Simulation summary

At the DFT (r2SCAN) level, NbMnGe (P-62m) shows a total magnetic moment per atom of 0.00 μB per atom. According to DFT (r2SCAN), AuTaO4 (Cmmm) has a total magnetic moment per atom of 0.00 μB per atom. According to DFT (r2SCAN), KNiO2 (C2/m) (remark: the magnetic order is undecided) has a total magnetic moment per atom of 0.00 μB per atom. According to r2SCAN+D4, Au3AsSe4 (I-42m) has a total magnetic moment per atom of 0.00 μB per atom. According to r2SCAN+rVV10, ordered In0.6Ga0.4Sb (Cmc21) has a total magnetic moment per atom of 0.00 μB per atom. At the r2SCAN+rVV10 level, MgPdTe (F-43m) shows a total magnetic moment per atom of 0.00 μB per atom. According to DFT (r2SCAN), Ag5Au3Si2 (Cm) has a total magnetic moment per atom of 0.00 μB per atom. According to OFR2, NiPd4Au6 (C2/m) (remark: the magnetic order is undecided) has a total magnetic moment per atom of 0.00 μB per atom.